Simulation summary

Crystal & Space group & Case & Functional & Remark & Surface energy per unit area [J/m2] & experiment \\
\hline
CoGa2 & P4/mmm & (001) surface, 22.8 Å film & r²SCAN & doubtful: it includes the strain energy of another functional's geometry & 1.30 & - \\
(100) Mg1 O2 Zn1 surface & Pmmn & thickness t = 4.6 Å & rigid-ion Morse (force field) & - & 2.02 & - \\
CoNiAs2 & Pnnm & (001) surface, 7.2 Å film & LDA & doubtful: it includes the strain energy of another functional's geometry & 1.41 & - \\
(001) La1 Mn1 Si2 surface & Cmcm & thickness t = 4.0 Å & GGA-PBEsol & - & 1.61 & - \\
HfTiO4 & Pc & (010) surface, 10.5 Å film & PET-OMat-S (machine-learned potential) & - & 0.67 & - \\
(11-20) Co2 Ni1 Si6 surface & P-3m1 & thickness t = 5.7 Å & PET-OMat-S (machine-learned potential) & - & 1.57 & - \\
hexagonal InGaO3 & P63/mmc & (10-10) surface, 11.5 Å film & PET-OMat-S (machine-learned potential) & - & 0.89 & - \\
(11-20) B1 In1 P2 surface & R3m & thickness t = 3.6 Å & GGA-PBEsol & - & 0.26 & - \\
(11-20) Hg1 S2 Zn1 surface & P3m1 & thickness t = 5.9 Å & AM05 & doubtful: it includes the strain energy of another functional's geometry & 0.29 & - \\
ScGaN2 & Fd-3m & (001) surface, 8.7 Å film & GGA-PBEsol & - & 1.08 & - \\
(11-20) Se1 Te1 Zn2 surface & P3m1 & thickness t = 10.3 Å & GGA-PBEsol & - & 0.27 & - \\
Hf2S & P63/mmc & (10-10) surface, 8.7 Å film & MACE-MPA-0 (machine-learned potential) & - & 1.77 & - \\
(11-20) Co1 Cu1 surface & R-3m & thickness t = 6.1 Å & PET-OMat-S (machine-learned potential) & - & 2.02 & - \\
TiCd & P4/nmm & (100) surface, 8.6 Å film & GGA-PBE & doubtful: it includes the strain energy of another functional's geometry & 1.13 & - \\
(001) orthorhombic perovskite SrRuO3 surface & - & thickness t = 11.1 Å & GGA-PBE & - & 1.07 & - \\
(110) P1 Ta1 surface & I4_1md & thickness t = 8.3 Å & GGA-PBE & - & 2.28 & - \\
Pb2CdS2Se & P-3m1 & (10-10) surface, 3.6 Å film & LDA & doubtful: it includes the strain energy of another functional's geometry & 0.65 & - \\
LiMg2Ga & Fm-3m & (110) surface, 4.6 Å film & LDA & - & 0.71 & - \\
strontiofluorite (SrF2) & - & (110) surface, thickness t = 4.1 Å & GGA-PBEsol & - & 0.51 & SrF2 (fluorite, Fm-3m): surface energy 0.42 J/m² (controlled cleavage) \\
(010) Cd1 Hg1 S3 Zn1 surface & Imm2 & thickness t = 5.9 Å & LDA & - & 0.53 & - \\
(110) Nowotny–Juza LiZnN surface & - & thickness t = 7.0 Å & GGA-PBE & - & 0.90 & - \\
(001) Co2 Fe1 surface & I4/mmm & thickness t = 21.3 Å & LDA & doubtful: it includes the strain energy of another functional's geometry & 3.33 & - \\
HfO2 & Pca21 & (100) surface, 7.8 Å film & GGA-PBE & doubtful: it includes the strain energy of another functional's geometry & 1.18 & - \\
(0001) In3 Ni2 surface & P-3m1 & thickness t = 5.2 Å & MACE-MPA-0 (machine-learned potential) & - & 0.92 & - \\